adsorbed C2H4 on the clean p(2×2)-reconstructed Si0.5Ge0.5(100) surface with buckled dimers, coverage 0.82 per nm², intact by r2SCAN+rVV10 (remark: one random arrangement of the alloy) → shortest bond from adsorbate C to surface Ge 2.02 Å, shortest bond from adsorbate C to surface Si 1.94 Å, largest Δd(C-C) on adsorption 0.223 Å, largest change in C-H bond length on adsorption 0.009 Å